We ran hybrid DFT (HSE06) on CsF6ORe (P2_1/c) and found that its calculated least direct gap is 5.16 eV, its calculated band gap with spin-orbit coupling is 5.02 eV and its calculated least direct gap with spin-orbit coupling is 5.02 eV. We ran hybrid DFT (HSE06) on C10H11NO2S (P-1) and found that its calculated least direct gap is 3.54 eV and its calculated band gap with spin-orbit coupling is 3.40 eV.